When an O dopant on an As site neighboring a Se dopant on an As site (O(As)–Se(As)) in ZB gallium arsenide (charge +1, spin 1/2, about Cs symmetry, nucleus: As with 4 Ga at 2.45 to 2.47 Å, 10.24 Å from the atom with the most spin) is calculated with HSE (remark: this charge is never the stable one; the isotropic part lacks core polarization; in a test radical the isotropic part was over 25% off the all-electron value), the ⁷⁵As A-tensor principal value closest to zero is 5.60 MHz, the ⁷⁵As hyperfine principal component A2 (ordered by magnitude) is 5.67 MHz and the ⁷⁵As principal hyperfine coupling constant of largest magnitude is 10.4 MHz.
We ran HSE on As on Ge's site next to As on Ge's site in rutile GeO2 (space group P42/mnm) (charge +1, spin 1/2, about C2v symmetry, nucleus: As with 6 O at 1.81 to 1.87 Å, part of the defect, 2.95 Å from the atom with the most spin) (remark: this charge is never the stable one; the isotropic part lacks core polarization; in a test radical the isotropic part was over 25% off the all-electron value) and found that its ⁷⁵As A-tensor principal value closest to zero is 369 MHz, its ⁷⁵As hyperfine principal component A2 (ordered by magnitude) is 369 MHz and its ⁷⁵As principal hyperfine coupling constant of largest magnitude is 371 MHz.